Relaxed structures from a DFT study of Ga on Zr's site next to Nb on Zr's site in ZrO2 (P21/c)

They can include metastable forms and reference structures, such as a clean host or a free molecule. Learned potentials proposed many of the starting structures, and made any amorphous part.

A periodic cell (GaNbO96Zr46), relaxed in r2SCAN:
144
Lattice="-4.2817 -10.4501 -5.2588 4.2817 -10.4501 5.2588 -11.1779 5.2251 5.2588" pbc="T T T"
Zr -3.391 -10.263 -3.741
O -4.962 -9.11 -2.757
O -4.536 -11.776 -2.466
O -4.472 -6.566 -2.502
O -2.662 -14.799 -1.826
O -7.768 -9.574 -1.848
O -2.639 -9.581 -1.817
O -2.609 -4.318 -1.83
Zr -6.057 -10.66 -1.48
Zr -6.027 -5.429 -1.518
Zr -3.82 -13.277 -1.098
Zr -8.955 -8.056 -1.103
Zr -3.809 -8.061 -1.108
O -2.097 -17.414 -0.804
O -7.258 -12.166 -0.794
O -2.1 -12.184 -0.804
O -2.095 -6.951 -0.813
O -12.423 -6.933 -0.789
O -7.232 -6.949 -0.808
O -0.235 -19.835 -0.187
O -5.388 -14.407 -0.136
O -0.244 -14.428 -0.122
O -10.531 -9.178 -0.126
O -5.387 -9.176 -0.112
O -0.251 -9.175 -0.126
O -10.542 -3.961 -0.119
O -0.263 -3.968 -0.118
O -5.296 -3.924 -0.116
O -4.923 -11.717 0.144
O -10.064 -6.501 0.115
O -4.913 -6.477 0.131
O -3.059 -13.949 0.811
O -8.198 -8.731 0.799
O -3.063 -8.71 0.815
O -13.405 -3.502 0.81
O -8.195 -3.507 0.802
O -2.936 -3.445 0.8
Zr -1.349 -18.09 1.104
Zr -6.504 -12.85 1.115
Zr -1.335 -12.847 1.111
Zr -11.648 -7.625 1.097
Zr -6.486 -7.604 1.111
Zr -1.334 -7.613 1.1
Zr -11.668 -2.395 1.092
Zr -6.483 -2.386 1.103
Nb -1.323 -2.307 1.11
Zr -4.242 -15.462 1.526
Zr 0.892 -15.465 1.519
Zr -9.409 -10.232 1.528
Zr -4.251 -10.224 1.542
Zr 0.897 -10.221 1.522
Zr -9.41 -5.006 1.525
Zr -4.229 -4.979 1.524
Zr 0.892 -4.987 1.504
Zr -4.276 0.231 1.516
O -2.516 -16.576 1.828
O -7.686 -11.339 1.828
O -2.522 -11.33 1.825
O -12.827 -6.115 1.835
O -7.685 -6.114 1.83
O -2.524 -6.086 1.808
O -7.677 -0.876 1.81
O -2.499 -0.948 1.81
O -0.696 -3.786 2.443
O -5.813 -14.339 2.506
O -0.66 -14.326 2.512
O -10.985 -9.11 2.511
O -5.826 -9.096 2.519
O -0.675 -9.098 2.51
O -10.987 -3.882 2.505
O -5.82 -3.875 2.503
O -5.82 1.348 2.502
O -5.352 -17.017 2.749
O -0.211 -6.549 2.746
O -10.512 -1.335 2.741
O -5.347 -1.335 2.746
O -10.514 -11.789 2.754
O -5.355 -11.794 2.761
O -0.187 -11.789 2.757
O -10.497 -6.569 2.75
O -5.34 -6.546 2.761
O -8.633 -14.77 3.426
O -3.476 -14.792 3.439
O -8.65 -9.562 3.437
O -3.494 -9.562 3.445
O 1.654 -9.563 3.428
O -8.649 -4.338 3.429
O -3.483 -4.313 3.415
O -8.656 0.905 3.425
Zr -6.932 -15.904 3.734
Zr -12.092 -10.681 3.726
Zr -6.941 -10.686 3.75
Zr -1.77 -10.67 3.736
Zr -12.08 -5.449 3.733
Zr -6.934 -5.447 3.743
Zr -1.782 -5.448 3.733
Zr -12.075 -0.218 3.734
Zr -6.946 -0.208 3.731
Zr -9.888 -13.337 4.15
Zr 0.477 -8.073 4.143
Zr -9.846 -2.83 4.146
Zr -4.685 -13.287 4.157
Zr 0.556 -13.228 4.151
Zr -9.841 -8.06 4.157
Zr -4.706 -8.061 4.168
Zr -4.698 -2.83 4.165
Zr -9.888 2.425 4.164
O -8.125 -1.723 4.437
O -8.14 -12.191 4.452
O -2.952 -12.183 4.45
O 2.328 -12.111 4.522
O -8.125 -6.946 4.468
O -2.975 -6.932 4.452
O -6.268 -9.191 5.148
O -1.115 -9.182 5.143
O -6.268 -3.961 5.136
O -10.958 -11.767 5.382
O -5.793 -11.732 5.382
O -0.607 -11.711 5.38
O -10.95 -6.5 5.378
O -5.803 -6.508 5.427
O -0.636 -6.494 5.383
O -10.939 -1.271 5.371
O -5.795 -1.269 5.379
O -10.866 3.721 5.638
O -9.094 -3.492 6.049
O -9.043 1.675 6.044
O -9.101 -8.717 6.073
O -3.926 -8.724 6.055
O 1.221 -8.744 6.061
O -3.938 -3.513 6.063
Zr -7.397 -7.589 6.413
Zr -2.216 -7.605 6.363
Zr -7.374 -2.388 6.365
Zr -5.13 -10.22 6.784
Zr -5.164 -5.006 6.821
O -8.56 -11.329 7.076
O -8.585 -6.101 7.106
O -3.429 -6.129 7.102
O -8.573 -0.891 7.085
O -6.698 -9.08 7.773
O -6.727 -3.858 7.755
O -6.313 -6.484 8.131
Ga -7.902 -5.348 8.86

A periodic cell (GaNbO96Zr46, charge -1, net moment 1 μB), relaxed in r2SCAN:
144
Lattice="-4.2817 -10.4501 -5.2588 4.2817 -10.4501 5.2588 -11.1779 5.2251 5.2588" pbc="T T T"
Zr -3.39 -10.279 -3.752
O -4.954 -9.11 -2.76
O -4.496 -11.777 -2.451
O -4.471 -6.568 -2.507
O -2.62 -14.796 -1.814
O -7.778 -9.555 -1.822
O -2.62 -9.577 -1.814
O -2.608 -4.33 -1.832
Zr -6.064 -10.673 -1.506
Zr -6.03 -5.429 -1.522
Zr -3.809 -13.285 -1.088
Zr -8.964 -8.052 -1.103
Zr -3.807 -8.071 -1.115
O -2.087 -17.427 -0.818
O -7.262 -12.176 -0.79
O -2.078 -12.177 -0.797
O -12.399 -6.957 -0.809
O -2.089 -6.958 -0.813
O -7.236 -6.945 -0.81
O -0.263 -19.797 -0.19
O -5.387 -14.404 -0.114
O -0.237 -14.424 -0.118
O -10.531 -9.184 -0.123
O -5.389 -9.175 -0.118
O -0.243 -9.183 -0.108
O -10.549 -3.964 -0.118
O -0.239 -3.982 -0.117
O -5.363 -3.933 -0.128
O -4.927 -11.722 0.147
O -10.064 -6.497 0.114
O -4.909 -6.481 0.123
O -3.044 -13.94 0.818
O -8.207 -8.718 0.811
O -3.066 -8.716 0.813
O -13.406 -3.506 0.803
O -8.21 -3.498 0.807
O -3.031 -3.475 0.781
Zr -1.342 -18.099 1.095
Zr -6.504 -12.852 1.115
Zr -1.305 -12.81 1.113
Zr -11.647 -7.627 1.098
Zr -6.484 -7.609 1.105
Zr -1.336 -7.62 1.102
Zr -11.673 -2.399 1.089
Zr -6.484 -2.389 1.097
Zr -1.304 -2.347 1.101
Zr -4.233 -15.453 1.524
Zr 0.891 -15.464 1.523
Zr -9.406 -10.233 1.526
Zr -4.258 -10.228 1.538
Nb 0.907 -10.2 1.538
Zr -9.409 -5.007 1.524
Zr -4.237 -4.977 1.509
Zr 0.901 -4.998 1.519
Zr -4.254 0.219 1.529
O -2.512 -16.57 1.815
O -7.685 -11.336 1.823
O -2.538 -11.336 1.833
O -12.803 -6.106 1.832
O -7.68 -6.105 1.817
O -2.523 -6.095 1.81
O -7.687 -0.879 1.814
O -2.538 -0.882 1.849
O -5.821 -14.338 2.512
O -0.652 -14.312 2.509
O -10.981 -9.113 2.511
O -5.832 -9.105 2.516
O -0.668 -9.117 2.504
O -10.986 -3.881 2.51
O -5.824 -3.88 2.505
O -0.656 -3.872 2.517
O -5.829 1.348 2.508
O -5.351 -17.015 2.742
O -10.508 -11.798 2.748
O -0.179 -11.765 2.748
O -10.487 -6.572 2.747
O -0.206 -6.577 2.746
O -10.515 -1.338 2.745
O -5.36 -1.341 2.749
O -5.36 -11.797 2.763
O -5.35 -6.562 2.759
O -8.647 -14.789 3.43
O -3.486 -14.794 3.439
O -8.653 -9.577 3.437
O -3.497 -9.559 3.441
O 1.638 -9.577 3.382
O -8.649 -4.345 3.433
O -3.485 -4.321 3.423
O -8.663 0.893 3.435
Zr -6.931 -15.905 3.728
Zr -12.078 -10.682 3.734
Zr -1.766 -10.669 3.73
Zr -6.932 -5.453 3.736
Zr -12.067 -5.447 3.739
Zr -1.77 -5.441 3.728
Zr -12.073 -0.221 3.736
Zr -6.954 -0.21 3.729
Zr -6.944 -10.687 3.751
Zr -9.897 -13.346 4.147
Zr 0.556 -13.223 4.15
Zr 0.474 -8.072 4.141
Zr -9.853 -2.837 4.146
Zr -4.688 -13.286 4.16
Zr -9.841 -8.059 4.157
Zr -4.703 -8.063 4.166
Zr -4.699 -2.835 4.161
Zr -9.894 2.447 4.17
O -8.14 -12.2 4.446
O 2.286 -12.097 4.449
O -8.107 -6.97 4.445
O -8.128 -1.739 4.445
O -2.966 -12.176 4.452
O -2.974 -6.94 4.45
O -6.269 -9.192 5.149
O -1.118 -9.175 5.134
O -6.277 -3.964 5.134
O -10.952 -11.762 5.379
O -5.801 -11.732 5.385
O -0.627 -11.711 5.375
O -10.894 -6.502 5.375
O -5.801 -6.506 5.419
O -0.632 -6.488 5.375
O -10.94 -1.278 5.377
O -5.801 -1.274 5.382
O -10.79 3.793 5.559
O -9.089 -8.739 6.062
O -3.928 -8.724 6.061
O 1.214 -8.729 6.054
O -9.137 -3.495 6.065
O -3.947 -3.51 6.069
O -9.044 1.679 6.057
Zr -7.407 -7.588 6.402
Zr -2.211 -7.61 6.357
Zr -7.373 -2.393 6.369
Zr -5.133 -10.217 6.791
Zr -5.168 -5.011 6.814
O -8.56 -11.336 7.076
O -8.66 -6.124 7.058
O -3.43 -6.129 7.095
O -8.567 -0.903 7.09
O -6.733 -3.863 7.748
O -6.701 -9.075 7.774
O -6.351 -6.482 8.09
Ga -7.925 -5.378 8.862

A periodic cell (GaNbO96Zr46, charge -2, net moment 2 μB), relaxed in r2SCAN:
144
Lattice="-4.2817 -10.4501 -5.2588 4.2817 -10.4501 5.2588 -11.1779 5.2251 5.2588" pbc="T T T"
Zr -3.378 -10.227 -3.736
O -4.95 -9.106 -2.744
O -4.472 -11.8 -2.512
O -4.491 -6.571 -2.512
O -2.626 -14.8 -1.821
O -7.778 -9.569 -1.813
O -2.621 -9.567 -1.807
O -2.635 -4.349 -1.819
Zr -6.049 -10.676 -1.53
Zr -6.054 -5.439 -1.528
Zr -3.813 -13.285 -1.113
Zr -8.978 -8.057 -1.109
Zr -3.794 -8.042 -1.102
O -2.089 -17.417 -0.817
O -7.252 -12.178 -0.822
O -2.088 -12.186 -0.811
O -7.245 -6.954 -0.818
O -12.402 -6.939 -0.788
O -2.08 -6.944 -0.809
O -0.243 -19.628 -0.1
O -5.384 -14.406 -0.141
O -0.254 -14.407 -0.122
O -10.548 -9.17 -0.117
O -5.386 -9.176 -0.127
O -0.235 -9.173 -0.117
O -10.544 -3.958 -0.124
O -5.395 -3.95 -0.107
O -4.915 -11.718 0.106
O -10.062 -6.491 0.119
O -4.913 -6.485 0.112
O -3.064 -13.942 0.809
O -8.22 -8.708 0.809
O -3.057 -8.713 0.813
O -13.356 -3.511 0.794
O -8.22 -3.485 0.822
O -3.035 -3.507 0.797
Zr -1.337 -18.075 1.102
Zr -6.529 -12.863 1.09
Zr -1.333 -12.846 1.105
Zr -11.638 -7.604 1.109
Zr -6.488 -7.611 1.095
Zr -1.326 -7.605 1.093
Zr -11.645 -2.388 1.105
Zr -6.501 -2.372 1.132
Zr -1.294 -2.39 1.065
Zr -4.259 -15.454 1.522
Zr 0.909 -15.458 1.526
Zr -9.409 -10.23 1.52
Zr -4.255 -10.233 1.514
Zr -9.403 -5.004 1.528
Zr -4.248 -4.991 1.527
Zr 0.937 -4.976 1.48
Zr -4.255 0.21 1.54
Zr 0.928 -10.234 1.55
O -2.527 -16.547 1.814
O -7.672 -11.306 1.806
O -2.528 -11.339 1.814
O -12.824 -6.093 1.838
O -7.677 -6.103 1.822
O -2.529 -6.108 1.814
O -2.518 -0.882 1.815
O -7.708 -0.87 1.85
O -5.824 -14.329 2.502
O -0.681 -14.335 2.514
O -10.978 -9.109 2.514
O -5.82 -9.099 2.487
O -0.672 -9.114 2.508
O -10.983 -3.895 2.509
O -5.827 -3.877 2.524
O -0.657 -3.891 2.468
O -5.833 1.353 2.515
O -5.342 -17.013 2.749
O -10.491 -11.797 2.746
O -5.349 -11.793 2.747
O -5.345 -6.559 2.729
O -0.191 -6.58 2.738
O -10.505 -1.377 2.745
O -0.204 -11.803 2.756
O -10.495 -6.566 2.756
O -5.377 -1.328 2.765
O -8.659 -14.787 3.423
O -3.497 -14.786 3.443
O -8.65 -9.569 3.437
O -3.492 -9.578 3.422
O -8.652 -4.346 3.449
O -3.482 -4.336 3.424
O -8.744 0.954 3.446
O 1.654 -9.6 3.463
Zr -6.955 -15.911 3.72
Zr -12.08 -10.676 3.727
Zr -6.922 -10.673 3.727
Zr -1.776 -10.67 3.734
Zr -1.76 -5.453 3.718
Zr -12.073 -5.442 3.74
Zr -12.028 -0.164 3.712
Zr -7.006 -0.178 3.739
Zr -6.916 -5.458 3.76
Zr -9.848 -13.296 4.148
Zr 0.472 -8.079 4.149
Zr -4.685 -8.046 4.139
Zr -4.699 -13.279 4.156
Zr 0.472 -13.287 4.164
Zr -9.835 -8.06 4.164
Zr -4.697 -2.85 4.185
Zr -9.84 -2.836 4.156
Ga -9.716 2.459 4.271
O -8.117 -12.177 4.443
O -2.94 -6.964 4.428
O -2.971 -12.173 4.466
O 2.177 -12.174 4.459
O -8.127 -6.949 4.454
O -8.132 -1.723 4.461
O -11.329 1.349 5.05
O -6.245 -9.176 5.083
O -1.102 -9.196 5.139
O -6.31 -3.956 5.157
O -5.766 -6.542 5.341
O -10.944 -11.718 5.373
O -5.795 -11.717 5.376
O -0.639 -11.728 5.395
O -10.942 -6.489 5.387
O -0.623 -6.492 5.373
O -5.802 -1.259 5.382
O -10.937 -1.237 5.371
O -10.918 3.987 5.394
O -3.921 -8.73 6.038
O -9.11 -8.714 6.064
O 1.211 -8.71 6.085
O -9.097 -3.484 6.087
O -3.948 -3.469 6.066
O -9.067 1.763 6.081
Zr -7.325 -7.638 6.383
Zr -2.221 -7.605 6.36
Zr -7.334 -2.42 6.377
Zr -5.155 -10.186 6.788
Nb -5.168 -5.047 6.833
O -8.598 -11.384 7.085
O -8.535 -6.12 7.093
O -3.399 -6.122 7.074
O -8.533 -0.872 7.07
O -6.847 -9.277 7.582
O -6.768 -3.892 7.826
O -6.217 -6.772 8.084
Zr -7.732 -5.496 8.986
